Computed values

amorphous InGaZnO<sub>4</sub> with a low mass density of 5.24 g cm⁻³, O atom (neighbours Ga at 1.75 Å (which has 3 O), Ga at 1.90 Å (4 O), Zn at 1.96 Å (4 O); 2.95 Å from the defect) at an O vacancy (charge +2; the missing O was bonded to 2 In and 1 Ga; nearest metals In at 2.4 Å, Ga at 2.5 Å, In at 2.6 Å, Ga at 3.2 Å and In at 3.4 Å) | LAK on r2SCAN geometries (remark: such values missed their lab check; a learned potential made the glass) | quadrupole coupling C_Q of ¹⁷O: -4.89 MHz | field-gradient asymmetry η: 0.65